compound; case; theory; remark; result
hydroxylated anatase TiO2(001), with 4.7 terminal OH per nm²; "reaction O-H* + Si2Cl6 → O-Si(SiCl3)Cl2* + HCl (first ligand exchange; SiCl3 = trichlorosilyl), 1.28 nm² cell"; ωB97M-V//r²SCAN+rVV10; "not checked against measurements; other bonds change too"; "energy change on going from the separated reactants to the separated products -0.12 eV; reaction energy from separated reactants to adsorbed products, before desorption -0.19 eV; desorption energy of the gas-phase product 0.07 eV"
hydroxylated alpha-Al₂O₃ (0001) surface with 15.3 bridging OH groups per square nanometre; "reaction O-H* + O-SiH(NMe2)2* → (O)2SiH(NMe2)* + HNMe2 (later ligand exchange; following O-H* + SiH(NMe2)3 → O-SiH(NMe2)2* + HNMe2; the grafted Si is bonded to one O of the surface), 1.37 nm² cell"; HSE06-D3(BJ)//r²SCAN+rVV10; "not checked against measurements; other bonds change too; the by-product is still bonded"; "reaction energy to the adsorbed products, before desorption 0.18 eV; desorption energy of the gas-phase product 0.41 eV"
otherwise clean Si₀.₅Ge₀.₅(001)(2×1) of an unrelaxed epilayer lattice-locked to silicon, −2.0% biaxial strain; "reaction GaCH3* → Ga* + CH3* (decomposition of an adsorbed fragment; the group's CH3 moves to a surface Ge atom that is bonded to its site) bridging neighbouring atoms of two dimers in one row (Si and Si), 2.36 nm² cell"; r²SCAN+rVV10; "not checked against measurements; one random arrangement of the alloy; the reference surface relaxed to a lower form"; ΔrE -0.54 eV
reaction ScCp3* + H* → ScCp2* + CpH* on Sc/Si-terminated ScSi(010) (axes c < a < b); -; r²SCAN+rVV10//rev-vdW-DF2; "this method puts whole depositions too far uphill; an adsorbate's ring lies on the surface, and has nearly left its metal"; ΔEr (each adsorbed species calculated separately) -0.08 eV
amorphous SiO₂ with a surface OH concentration of 4.1 per nm²; "reaction O-H* + O-Sb(NMe2)2* → (O)2Sb(NMe2)* + HNMe2 (later ligand exchange; following O-H* + Sb(NMe2)3 → O-Sb(NMe2)2* + HNMe2; the grafted Sb is bonded to one O of the surface), 1.45 nm² cell"; HSE06-D3(BJ)//r²SCAN+rVV10; "not checked against measurements; one patch of a glass that a learned potential made"; reaction energy to infinitely separated products (best site among those sampled) 0.45 eV
amorphous InGaZnO4; reaction Ga-O + H2O → Ga-OH + H-O of one molecule with one Ga-O bond, at one 1.87 Å bond picked as typical, with the attacked Ga bonded to 5 O, and the leaving O to 1 Ga, 2 Zn and 1 In at angles of 103°, 106° and 131° to the bond; r²SCAN on r²SCAN+rVV10 geometries; "the same calculation in r2SCAN+rVV10 missed its lab check on reaction energies; a learned potential made the glass; other bonds change too; the search is unsure in glasses with a metal; the attacked bond doesn't fully break"; net reaction energy E_rxn (reference: molecule in vacuum and empty glass matrix, negative values favorable) 0.34 eV
Al(C₂H₅)₂(acac)* → Al(C₂H₅)₂* + acac* on the Al-terminated Ni₂Al₃(101̄1) surface; acac: acetylacetonate; rev-vdW-DF2; this method puts whole depositions too far uphill; ΔEr (each adsorbed species calculated separately) 0.44 eV
CH₃CH₂OH(ads) → CH₂CH₂OH(ads) + H(ads) on Ru(0001) with 0.6 nm⁻² of preadsorbed para-cymene; 1.59 nm² cell, cymene: p-cymene; r²SCAN+rVV10//rev-vdW-DF2; not checked against measurements; ΔEr (each adsorbed species calculated separately) -0.20 eV
reaction Co(EtCp)2* + H* → Co(EtCp)* + EtCpH* on Co(0001); EtCpH: 1-ethylcyclopentadiene; rev-vdW-DF2; this method puts whole depositions too far uphill; ΔEr (each adsorbed species calculated separately) -0.71 eV
cyclo[CH₂CH₂CH₂CH₂CH₂CH₂]* → cyclo[CH₂CH₂CH₂CH₂CH₂CH]* + H* step on tetragonal MoSi₂(110) (Mo/Si termination); -; optB88-vdW//rev-vdW-DF2; not checked against measurements; ΔEr (each adsorbed species calculated separately) 0.38 eV
hydrogen-passivated (2×1) reconstruction of the germanium (001) surface, outside the reaction site; reaction I* + H* → HI(g) (recombinative desorption) at facing atoms of two dimer rows (Ge-I and Sn-H), 2.56 nm² cell; HSE06-D3(BJ)//r²SCAN+rVV10; not checked against measurements; reaction energy to the adsorbed products, before desorption 2.14 eV
reaction Ni(tmeda)Cl2* + Al* → Ni(tmeda)Cl* + AlCl* on Al-terminated NiAl(100); tmeda: tetramethylethylenediamine; optB88-vdW//rev-vdW-DF2; this method puts whole depositions too far uphill; ΔEr (each adsorbed species calculated separately) -0.02 eV